Calculated properties

Within DFT-r2SCAN, interstitial Na in amorphous Ta₅₀N₃₂O₁₈ (starting positions at the largest voids, after relaxation, mean over sites) (remark: a learned potential made the glass) is found to have a Bader charge of Na (at the easiest hop's saddle) of 0.83 e, a Bader volume of Na (at the easiest hop's saddle) of 6.9 Å³, a magnetic moment of Na (at the easiest hop's saddle) of 0.0 μB and a distance from Na to its nearest atom (at the easiest hop's saddle) of 2.02 Å.